[DFT-HSE06] dangling bond on an N atom bonded to three Ga, near the Si₃N₄–GaN(11̄00) interface, within GaN, 0.8 Å from interface no. 1 (remark: one site in one model; the carrier is trapped on other atoms nearby; this method failed its lab check on Si and SiC): effective correlation energy U_eff at charge state 0 = 0.63 eV
[HISS] Ga vacancy (V_Ga) near the heterojunction of pseudomorphic In₀.₅Ga₀.₅As with InP(001), 8.1 Å inside the In₀.₅Ga₀.₅As layer from interface no. 1, 4-fold As coordination (remark: one site in one model; the defect moves or rebonds away from this site; not converged with the cell's size; the same calculation in HSE06 missed its lab check): effective correlation energy U_eff at charge state +2 = -0.78 eV, effective correlation energy U_eff at charge state +1 = 1.55 eV
[DFT-HSE06] near-interface Ga vacancy, SiO₂ on (11̄00) GaN, GaN side of interface 2, d = 0.6 Å, NN = 3 N + 1 O (remark: one site in one model; includes a wider rearrangement of the stack; the carrier is trapped on other atoms nearby; not converged with the cell's size; this method missed its lab check): effective correlation energy U_eff at charge state +2 = -0.46 eV, effective correlation energy U_eff at charge state +1 = 1.86 eV, effective correlation energy U_eff at charge state 0 = 0.87 eV
[DFT-r2SCAN] La substituting for Al near the a-Al₂O₃/a-InGa₃Zn₂O₈ interface, 0.4 Å deep in the a-InGa₃Zn₂O₈ layer measured from interface 1, bonded to 5 O (remark: one site in one model; includes a wider rearrangement of the stack; involves a charge at which the stack's own anions bond to each other; not converged with the cell's size): effective correlation energy U_eff at charge state +1 = -1.47 eV
[DFT-HSE06] near-interface N vacancy in HfO₂/GaN(0001), interface 2: N-polar GaN(0001̄) against HfO₂, site 0.9 Å into GaN with 3 Ga and 1 Hf neighbours (remark: one site in one model; the defect moves or rebonds away from this site; includes a wider rearrangement of the stack; this method missed its lab check): effective correlation energy U_eff at charge state +2 = -0.10 eV, effective correlation energy U_eff at charge state +1 = -0.11 eV
[DFT-r2SCAN] Se on Si's site near the interface of pseudomorphic Si0.75Ge0.25 on Si(001), 2.1 Å inside the Si₀.₇₅Ge₀.₂₅ layer from interface no. 1, 4-fold Si coordination (remark: one site in one model; the same calculation in HSE06 missed its lab check): effective correlation energy U_eff at charge state +1 = 0.34 eV
[TASK] a Si vacancy near the interface of Si3N4 on Si(111), 3.7 Å into the Si from interface 1, at a site bonded to 4 Si (remark: one site in one model; the defect moves or rebonds away from this site; the same calculation in HSE06 missed its lab check): effective correlation energy U_eff at charge state +1 = -0.75 eV, effective correlation energy U_eff at charge state 0 = 1.91 eV, effective correlation energy U_eff at charge state -1 = 0.58 eV
[TASK] interstitial O near the a-ZrO₂/a-Al₂O₃ interface, in Al₂O₃ (amorphous), d = 1.5 Å from interface 1, bonded neighbours 1 Al + 3 Zr and 3 Al + 1 Zr in charge states +2 and -2, respectively (remark: one site in one model; the defect moves or rebonds away from this site; not converged with the cell's size; its depth differs with its charge; the same calculation in HSE06 missed its lab check): effective correlation energy U_eff at charge state 0 = 1.64 eV
[DFT-HSE06] near-interface O vacancy in a-SiO₂/β-Ga₂O₃(2̄01), 1.0 Å into β-Ga₂O₃ from interface 1, site bonded to 3 Ga (remark: one site in one model; this method missed its lab check): effective correlation energy U_eff at charge state +1 = -0.37 eV
[DFT-r2SCAN] near-interface H interstitial at Al₂O₃ on In₀.₅Ga₀.₅As(110), 0.1 Å into the In0.5Ga0.5As from interface 2, the lower (110) face of In0.5Ga0.5As against Al2O3, bonded to 1 As at charge +1, bonded to 1 Ga at charge -1 (remark: one site in one model; its depth differs with its charge; the same calculation in HSE06 missed its lab check): effective correlation energy U_eff at charge state 0 = -1.04 eV
[TASK] near-interface Ga vacancy, Al₂SiO₅ on (0001) GaN, interface 1: Ga-polar GaN(0001) against Al₂SiO₅, site 0.8 Å into GaN with 3 N and 1 O neighbours (remark: one site in one model; the same calculation in HSE06 missed its lab check): effective correlation energy U_eff at charge state -2 = 0.75 eV
[DFT-r2SCAN] interstitial O near the a-Hf₀.₅Zr₀.₅O₂/a-SiO₂ interface, distance to interface 2 = 5.8 Å, in a-Hf₀.₅Zr₀.₅O₂, CN(O) = 2 at q = +2, CN(Hf) = 1 and CN(Zr) = 2 at q = -2 (remark: one site in one model; its depth differs with its charge; the same calculation in HSE06 missed its lab check): effective correlation energy U_eff at charge state +1 = -0.26 eV, effective correlation energy U_eff at charge state 0 = 1.16 eV
[DFT-r2SCAN] C vacancy near the nitrided SiO₂/4H-SiC interfaces on both polar faces, 0.8 Å into the 4H-SiC from interface 2, the C face, (000-1), of 4H-SiC against nitrided SiO2, at a site bonded to 1 O + 3 Si (remark: one site in one model; the same calculation in HSE06 missed its lab check): effective correlation energy U_eff at charge state 0 = 2.42 eV, effective correlation energy U_eff at charge state -1 = 0.15 eV
[DFT-r2SCAN] N substituting for O near the a-HfO₂/a-InGa₃Zn₂O₈ interface, interface 1, depth 2.3 Å into a-InGa₃Zn₂O₈, CN(Ga) = 2, CN(In) = 1 (remark: one site in one model; includes a wider rearrangement of the stack; not converged with the cell's size; the same calculation in HSE06 missed its lab check): effective correlation energy U_eff at charge state +2 = -0.27 eV, effective correlation energy U_eff at charge state +1 = 0.07 eV, effective correlation energy U_eff at charge state 0 = 0.34 eV
[DFT-HSE06] interstitial O near the a-HfO₂/a-In₃GaZn₂O₈ interface, distance to interface 1 = 5.1 Å, in a-HfO₂, local coordination 2 Hf + 1 O at q = 0, 3 Hf at q = -2 (remark: one site in one model; includes a wider rearrangement of the stack; this method missed its lab check): effective correlation energy U_eff at charge state -1 = -0.42 eV
[HISS] Ga substituting for Si near the a-SiO₂/a-InGaZnO₄ interface, 0.1 Å deep in the a-SiO₂ layer measured from interface 1, bonded to 4 O (remark: one site in one model; involves a charge at which the stack's own anions bond to each other; not converged with the cell's size; the same calculation in HSE06 missed its lab check): effective correlation energy U_eff at charge state 0 = 1.05 eV
[TASK] an As vacancy near the interface of pseudomorphic In0.5Al0.5As on In0.5Ga0.5As(001), 5.1 Å into the In0.5Al0.5As from interface 1, at a site bonded to 2 Al + 2 In (remark: one site in one model; the defect moves or rebonds away from this site; includes a wider rearrangement of the stack; not converged with the cell's size; the same calculation in HSE06 missed its lab check): effective correlation energy U_eff at charge state -2 = -0.31 eV
[DFT-HSE06] interstitial hydrogen near the interface of amorphous Al₂O₃ on (2̄01) β-Ga₂O₃, amorphous Al₂O₃ layer, 4.2 Å away from interface 2, bonded to 1 oxygen when the charge is +1 and to 2 aluminum when it is -1 (remark: one site in one model; its depth differs with its charge; this method missed its lab check): effective correlation energy U_eff at charge state 0 = -3.07 eV
[HISS] interstitial O in amorphous In-Ga-O with an In/Ga atomic ratio of 1/1, site hosting a peroxide anion at net defect charge 0, cation–O distances 1.90 Å (Ga), 2.18 and 2.53 Å (both In) for one atom, 2.13 and 2.43 Å (both In) for the other (remark: a learned potential made the glass; not checked against measurements, and a related check on crystals missed; a single hole may be bound too weakly; one site in one model; a lower form of another sort isn't counted): U_eff = -1.31 eV
[DFT-HSE06] N substituting for O near the a-Al₂O₃/a-InGaZnO₄ interface, 2.6 Å deep in the a-Al₂O₃ layer measured from interface 2, bonded to 2 Al (remark: one site in one model; its depth differs with its charge; this method missed its lab check): effective correlation energy U_eff at charge state 0 = 0.72 eV
[DD-PBE0] O_i in a-InGaZnO₄, at a site where it rests at charge 0 as a peroxide ion, with O bonded to Ga at 2.04 Å, Zn at 2.16 Å, In at 2.27 Å, and O bonded to Ga at 2.06 Å, Ga at 2.15 Å, In at 2.42 Å (remark: a learned potential made the glass; not checked against measurements, and a related check on crystals missed; a single hole may be bound too weakly; one site in one model; includes a lasting rearrangement of the glass; a lower form of another sort isn't counted): U_eff = -0.94 eV
[TASK] single As vacancy near where Al₂O₃ meets the Ga-terminated (001) face of GaAs, IF 1, upper cation-terminated (001) GaAs face against Al₂O₃, depth 4.7 Å in GaAs, NN: 4 Ga (remark: one site in one model; a nearby site is lower; a lower state of another sort isn't counted; the same calculation in HSE06 missed its lab check): effective correlation energy U_eff at charge state +2 = -0.44 eV
[DFT-r2SCAN] near-interfacial C_i defect in the Al₂O₃-on-4H-SiC(0001) structure, 4.4 Å into 4H-SiC from interface 1 (Si-face (0001), Al₂O₃/4H-SiC), 1 C + 2 Si bonds at q = +2, 1 C + 3 Si bonds at q = -2 (remark: one site in one model; the same calculation in HSE06 missed its lab check): effective correlation energy U_eff at charge state +1 = 0.60 eV, effective correlation energy U_eff at charge state 0 = 0.78 eV, effective correlation energy U_eff at charge state -1 = 0.40 eV
[DFT-r2SCAN] Ga vacancy near the interface of Si₃N₄ on the polar faces of Al₀.₂₅Ga₀.₇₅N, 3.9 Å into the Al₀.₂₅Ga₀.₇₅N from interface 2 (N-face (0001̄) Al₀.₂₅Ga₀.₇₅N against Si₃N₄), site bonded to 4 N (remark: one site in one model; a nearby site is lower; a lower state of another sort isn't counted; the defect moves or rebonds away from this site; the same calculation in HSE06 missed its lab check): effective correlation energy U_eff at charge state -1 = 0.25 eV
[HISS] interstitial O near the interfaces of the HfO₂/SiO₂/Si(110) structure, 0.7 Å inside amorphous SiO₂ from interface 1 between SiO₂ and the upper (110) surface of Si, coordinated by 2 Si (q = 0) or 2 Si (q = -2) (remark: one site in one model; its rebonding leaves an atom further out short of a bond; the defect moves or rebonds away from this site; its depth differs with its charge; the same calculation in HSE06 missed its lab check): effective correlation energy U_eff at charge state -1 = -3.27 eV
[DFT-HSE06] an O vacancy near the interface of amorphous Al2O3 on bixbyite In2O3(001), 0.1 Å into the bixbyite In2O3 from interface 2, at a site bonded to 1 Al + 2 In (remark: one site in one model; this method missed its lab check): effective correlation energy U_eff at charge state +1 = -0.54 eV
[TASK] H interstitial near the o-HfO₂(100)/a-SiO₂ interface, amorphous SiO₂ layer, 0.9 Å away from interface 1, bonded to 1 oxygen when the charge is +1 and to 1 silicon when it is -1 (remark: one site in one model; the H stays a proton, with its electrons on the stack's own atoms; the same calculation in HSE06 missed its lab check): effective correlation energy U_eff at charge state 0 = -4.15 eV
[DFT-HSE06] N on O's site in amorphous Ga-Zn oxide (Ga:Zn = 1:1), mean over 3 sites with 1 Ga + 3 Zn around the replaced O (remark: a learned potential made the glass; not checked against measurements, and a related check on crystals missed; a single hole may be bound too weakly): U_eff = -0.12 eV
[DFT-r2SCAN] oxygen vacancy (V_O) in the vicinity of the SiO₂/Si(111) interface, 2.2 Å deep in the a-SiO₂ layer measured from interface 2, bonded to 2 Si (remark: one site in one model; the carrier is trapped on other atoms nearby; its rebonding leaves an atom further out short of a bond; the same calculation in HSE06 missed its lab check): effective correlation energy U_eff at charge state +1 = -0.89 eV
[TASK] P vacancy near the interface between HfO₂ and In-terminated InP(001), 2.0 Å into the InP from interface 2, the lower cation-terminated (001) face of InP against HfO2, at a site bonded to 4 In (remark: one site in one model; the same calculation in HSE06 missed its lab check): effective correlation energy U_eff at charge state +2 = -0.46 eV
[r2SCAN+rVV10] tungsten on the hafnium site near the a-HfO₂/1L-WS₂ interface, 2.2 Å deep in the a-HfO₂ layer measured from interface 1, bonded to 7 O (remark: one site in one model; the defect moves or rebonds away from this site; not converged with the cell's size; its depth differs with its charge; the same calculation in HSE06 missed its lab check): effective correlation energy U_eff at charge state +1 = 0.36 eV, effective correlation energy U_eff at charge state 0 = -0.24 eV
[DFT-HSE06] near-interface W_Si in the SiO₂/Si₃N₄ system, interface 2, depth 1.2 Å into a-SiO₂, CN(N) = 1, CN(O) = 3 (remark: one site in one model; includes a wider rearrangement of the stack; not converged with the cell's size; this method missed its lab check): effective correlation energy U_eff at charge state -1 = -0.08 eV